Computed values

rev-vdW-DF2 run on reaction Ir(MeCp)(chd)* + O* → Ir(MeCp)* + cyclo[CH(O)CHCH2CH2CHCH]* on Ir(111), chd: 1,3-cyclohexadiene (remark: this method missed its lab check; the path may rise further; only an estimate, as no saddle converged) finished: E_TS − E_IS, with the reactants adsorbed separately as the initial state = 1.08 eV
HSE06 run on ordered Hf0.5Zr0.5O2 (space group Pc, monoclinic), C-vacancy pair (C_O–V_O), ordered alloy, lowest-energy configuration for each charge state (remark: not checked against measurements) finished: relaxation volume (charge state -2, electron reservoir at the VBM) = 5.8 Å³, relaxation volume of the defect with charge -2, electron chemical potential at the CBM = 2.3 Å³, strain derivative of the defect formation energy, dE_f/dε, for biaxial tension in the (001) plane, q = -2, E_F at the VBM = -134 meV/%, strain sensitivity of the charged-state formation energy at the VBM, q = -2, uniaxial tensile stress along [100], signed per unit tensile strain = 11 meV/%
RPBE on r²SCAN geometries run on TaSi2 (space group P6_222, hexagonal), W diffusion by exchange with a vacancy, substitutional on the Ta site, paired with V_Ta (remark: not checked against measurements) finished: solute–vacancy binding enthalpy at 0 K (positive when the pair is bound) = 0.19 eV
r²SCAN on r²SCAN+rVV10 geometries run on a-SiC:H with 42 at.% H (modeled as Si40C44H60), one CO2 molecule, deepest energy well in a single cell, centered 2.49 Å from the closest atom of the undisturbed matrix, with a closest contact of 2.32 Å between O and H (remark: not checked against measurements; the glass is a bond-switching model; for the intact gas, which may also react with the glass) finished: gas insertion energy E_ins (w.r.t. the free gas, negative for binding) = -0.04 eV
LAK on r²SCAN geometries run on amorphous InGaZnO4 (cooled at 270 K/ps), In atom (bonded to 4 O; to 5 O without the defect; 2.55 Å from the defect) at an O vacancy (charge 0; the missing O was bonded to 1 In and 2 Zn; nearest metals Zn at 1.7 Å, Zn at 1.7 Å, In at 2.5 Å, Ga at 3.6 Å and Zn at 3.6 Å) (remark: such values missed their lab check, which had only other elements; a learned potential made the glass) finished: ¹¹⁵In quadrupolar coupling constant C_Q = -315 MHz
r²SCAN+rVV10//rev-vdW-DF2 run on Ta(HBr)(NH)Br2(ads) on nitrogen-terminated ε-TaN(10-11) (remark: the same calculation in rev-vdW-DF2 missed its lab check; some starts fell apart, so it may be short-lived) finished: energy of formation from Ta(s), HBr(g), NH3(g) and H2(g) = -6.55 eV
PBE0-D3(BJ) on r²SCAN+rVV10 geometries run on a-Si4O5N2, reaction Si-O + NH3 → Si-NH2 + H-O of one molecule with one Si-O bond, representative scissile bond of 1.61 Å, attacked Si center bearing 3 O and 1 N, departing O 2-fold coordinated by Si with a bond angle of 131° (remark: not checked against measurements; a learned potential made the glass) finished: energy of the molecular precursor state relative to the gas-phase molecule plus the empty glass = -0.05 eV
r²SCAN+rVV10 run on enol form of acetylacetone adsorbed on the clean AlN(10-10) surface, coverage 1.08 per nm², reacted: split into C5H7O2 (on Al and N) and H (on N), 1 O-H bond opened (remark: not checked against measurements; other products may be lower) finished: reactive adsorption energy relative to the gas-phase molecule (negative = exothermic) = -5.01 eV
PBEsol ΔSCF on r²SCAN+rVV10 geometries run on α-cristobalite SiO2(101) with 4.9 Q³ silanols/nm², Cl atom (in Cl3HOW; bonded to W; accepting an H bond from O) of the adsorbed product of the step O-WCl4* + H2O → O-WCl3(OH)* + HCl (earlier: WCl5 binds at O-H and loses Cl as HCl), adsorbate coverage of 0.61 per nm² (remark: its lab check passed, but had no case like this; the product may have lower forms) finished: Cl 2p3/2 binding energy (referenced to the vacuum level of the adsorbate-free surface, calibrated to one measured line) = 204.40 eV
HISS run on interstitial H near the interface in model 2 of a-SiO2 on a-InGaZnO4, d = 0.4 Å from interface 2 into a-SiO2, bonding: 1 O (q = +1), 1 Zn (q = -1), E_F = VBM of a-InGaZnO4, reference: molecular H2 (remark: one site in one model; its depth differs with its charge; not checked against measurements) finished: formation energy of the +1 charge state = -3.87 eV, formation energy of the -1 charge state = 3.97 eV
r2SCAN run on VSi2 (space group P6_222, hexagonal), free-standing [2-1-10] NW (diameter 0.46 nm), wire stoichiometry V2Si4, 6 atoms in the 1D unit cell, temperature 300 K, axial current flow (remark: not checked against measurements; magnetic here, unlike the bulk, perhaps spuriously; its moments gain little, and may vanish with more k-points) finished: ballistic conductance at E − E_F = -0.2 eV = 0.0135 G₀, ballistic conductance at E − E_F = -0.1 eV = 0.0003 G₀, ballistic conductance at E − E_F = +0.1 eV = 0.0003 G₀, ballistic conductance at E − E_F = +0.2 eV = 0.0165 G₀
HSE06 run on alpha-Al2O3 (space group R-3c), interstitial H next to interstitial H, charge -1, spin 1/2, about C1 symmetry, nucleus: O with 4 Al at 1.86 to 1.99 Å and 1 H at 2.02 Å, 2.02 Å from the atom with the most spin (remark: this charge is never the stable one) finished: principal component of A(¹⁷O) with the smallest absolute value = -30.0 MHz, ¹⁷O A-tensor eigenvalue of intermediate magnitude = -30.1 MHz, largest-magnitude principal value of the ¹⁷O hyperfine tensor = -58.5 MHz, core correction A_1c to the ¹⁷O Fermi-contact hyperfine coupling = 7.01 MHz
LC-ωPBE-D3(BJ)/SMD//B3LYP-D4 run on aqueous Hf(OH)3-OHf(OH)3 + HF reaction (Hf–O cleavage, HfO2 cluster model), 3 added explicit waters, c(etchant) = 1 mol/L, via initial addition of the new group to the metal (remark: this method missed its lab check; the metal has fewer neighbors than in many solids, so may react far more easily than its film; the metal may hold too few waters; ωB97M-V's barriers on metals are below measured ones; forms with a further bridge, which can be much lower, were left out) finished: free energy of activation ΔG_act (25 °C, max. rise from reactants or any prior minimum) = 57.1 kJ mol⁻¹, lg(k/s⁻¹) per bond from Eyring theory at 25 °C and c(etchant) = 1 mol/L = 2.8
ωB97M-V/C-PCM//B3LYP-D4 run on Si-H bond breaking in SiH3-H (etch species: HF2⁻, solvent: water), associative pathway, 3 additional explicit waters, etchant concentration 1 mol/L (remark: this method missed its lab check) finished: free energy of activation ΔG_act (25 °C, max. rise from reactants or any prior minimum) = 71.1 kJ mol⁻¹, lg(k/s⁻¹) per bond from Eyring theory at 25 °C and c(etchant) = 1 mol/L = 0.3
scalar-relativistic Hartree-Fock run on isolated neutral N–Si diatomic system, lowest electronic state found, relative to the separated-atom limit (remark: not checked against measurements) finished: interaction energy ΔE_int at 0.4 Å = 510.5 eV, interaction energy ΔE_int at 0.45 Å = 369.6 eV, interaction energy ΔE_int at 0.5 Å = 274.0 eV, interaction energy ΔE_int at 0.6 Å = 161.4 eV, interaction energy ΔE_int at 0.7 Å = 102.5 eV, interaction energy ΔE_int at 0.8 Å = 67.65 eV
harmonic transition-state theory on rev-vdW-DF2 run on loss of one O atom from adsorbed MoOBr2 to the Mo(111) surface, leaving MoBr2* and O* (remark: this method missed its lab check on barriers) finished: 200 °C forward rate constant, log10(k/s⁻¹) = 7.9, 300 °C forward rate constant, log10(k/s⁻¹) = 8.8, 400 °C forward rate constant, log10(k/s⁻¹) = 9.5, lg(k_rev/s⁻¹) at 300 °C, site-normalised, unit coverages = 8.2